- InTaSeCl4 (#5): LDA ΔHf -1.3 eV per atom
- Ir2Cu2Ni (C2/m): r2SCAN (remark: without LO-TO splitting) top zone-centre optical mode 276 cm^-1
- Cd2Si2AsP3 (C2): PBEsol speed of sound (shear waves, polycrystal) 2.972 km s⁻¹, θD from elastic constants 354.8 K
- MnP-type platinum monogermanide: rSCAN density of states within about 0.4 eV of the Fermi energy 0.259 states/eV per atom
- La2MgO4 (#74): HSE06 calculated bandgap energy 4.5 eV
- Sn2Mg4BaSi (#123): PBEsol density of states within about 0.2 eV of the Fermi energy 0.241 states/eV per atom, GH 30.78 GPa, Hill Young's modulus EH 75.45 GPa, C11 82.29 GPa, C12 26.08 GPa, C13 27.79 GPa
- Ga4SrBa3Si4 (#187): MS-PBEl density of states within about 0.4 eV of the Fermi energy 0.428 states/eV per atom
- LiCuZnSnS2Se2 (P1): LDA direction-averaged hole mass mh (harmonic mean) 0.344 m₀
- ZrAl2Ge (I4/mmm): LDA ΔHf -0.5 eV per atom
- IrNbSi (#216), lattice fixed to that of NbIrGe: evGW0@PBEsol calculated direct gap Eg,dir 1.655 eV
- In4PAsSb2 (#25), (001) biaxial strain, ε = -0.5%: HSE03 calculated bandgap energy 0.2 eV
- Al4LaY (F-43m): HSE06 lowest zone-center optical phonon frequency (negative if imaginary) 139.3 cm^-1
- IGZO (InGaZnO4) (#160), (0001) biaxial strain, ε = -1%: r2SCAN relative change in the (0001) interplanar spacing 0.953 %
- GaAcBaO4 (#107): MACE-MPA-0 (machine-learned potential) compression modulus 119 GPa
- TaHf2C2N (#107): PET-OMAD-S (machine-learned potential) lowest zone-center optical phonon frequency (negative if imaginary) 121.9 cm^-1
- Ag2Au (Immm): rSCAN volume 17 A^3/atom